Simulation summary

## the gas-phase reaction MoCl3(NH2)2 → MoCl3(NH2) + NH2
PBE0-D3(BJ) results
d$_{reactant}$(Mo-N), leaving ligand: 1.911 Å
overall Wiberg-Mayer bond order between the leaving ligand and the rest of the complex: 1.08
relaxed force constant of the bond that breaks: 377 N/m
Q$_{Bader}$(L), L = leaving ligand, reactant geometry: -0.35 e
electronic dissociation energy to unrelaxed fragments: 344 kJ mol⁻¹